Computed values

## Ba2LaRuO6 [#2], neutral La antisite on the Ba site, relative to the pure elements, supercell of 30 atoms
vdW-DF results
remark: not the ground state; doubtful: it includes the strain energy of another functional's geometry
defect formation energy: -1.47 eV

## trigonal lithium metaniobate, neutral Nb monovacancy, relative to the pure elements, supercell of 40 atoms
DFT (PBEsol) results
defect formation energy: 17.53 eV

## ScAlN2 [#6], neutral Al monovacancy (site 3 of 4), relative to the pure elements, supercell of 32 atoms
PET-OMat-S (machine-learned potential) results
remark: doubtful: the cell, or its vacuum, may be too small for this result
defect formation energy: 7.98 eV

## Cs2LiRhCl6 [#164], neutral Li antisite on the Cl site, relative to the pure elements, supercell of 30 atoms
hybrid DFT (HSE06) results
defect formation energy: 1.26 eV

## Sc4O [Pm-3m], neutral Sc vacancy (12-fold site), 35-atom cell, O-rich
DFT (PBEsol) results
defect formation energy: -0.14 eV

## Ba2Bi2Se5 [#164], neutral Se monovacancy (next to 3 Bi), relative to the pure elements, supercell of 36 atoms
r2SCAN+D3(BJ) results
defect formation energy: 2.12 eV

## CuIrS2 [P21/m], neutral Ir-on-S antisite (site 2 of 2), 32-atom cell, from the pure elements
hybrid DFT (HSE06) results
remark: doubtful: it includes the strain energy of another functional's geometry
defect formation energy: 4.35 eV

## Sc3Ga3Al2N8 [#81], neutral Ga antisite on the Sc site (site 2 of 2), relative to the pure elements, supercell of 32 atoms
vdW-DF results
remark: doubtful: it includes the strain energy of another functional's geometry
defect formation energy: 2.33 eV

## Ti8Ta2C5 [#2], neutral Ta monovacancy, relative to the pure elements, supercell of 30 atoms
r2SCAN+SOC results
remark: doubtful: it includes the strain energy of another functional's geometry
defect formation energy: 4.00 eV

## Hf6SiBi2 [#157], neutral Bi monovacancy, relative to the pure elements, supercell of 27 atoms
vdW-DF-C09 results
remark: doubtful: it includes the strain energy of another functional's geometry
defect formation energy: 3.32 eV

## SrScCuTe3 [Cmcm], neutral Cu vacancy, 36-atom cell, from the pure elements
hybrid DFT (HSE06) results
remark: doubtful: it includes the strain energy of another functional's geometry
defect formation energy: 0.96 eV

## Pb4CdSTe4 [#12], neutral Te antisite on the Pb site (next to 3 S and 3 Te), relative to the pure elements, supercell of 30 atoms
AM05 results
remark: doubtful: it includes the strain energy of another functional's geometry
defect formation energy: 1.58 eV

## Sc2C3N6 [C2/m], neutral C vacancy (site 1 of 2), 33-atom cell, from the pure elements
DFT (r2SCAN) results
defect formation energy: 2.85 eV

## Ru2Pt5AgAl7 [#8], neutral Pt monovacancy (site 5 of 5), relative to the pure elements, supercell of 45 atoms
AM05 results
remark: doubtful: it includes the strain energy of another functional's geometry
defect formation energy: 2.25 eV

## CoCuAl [#11], neutral Cu antisite on the Co site, relative to the pure elements, supercell of 24 atoms
DFT (PBEsol) results
defect formation energy: -0.07 eV

## Ca2Ga7Ge [#115], neutral Ga interstitial, relative to the pure elements, supercell of 30 atoms
PET-OMat-S (machine-learned potential) results
defect formation energy: 1.67 eV